Computed values

Within vdW-DF3-opt1, Rh2NiCuAl4 (space group Amm2, #38) (fixed Co2NiCuAl4 cell) is found to have a N(E) within ~0.2 eV of E_F of 0.358 states/eV per atom.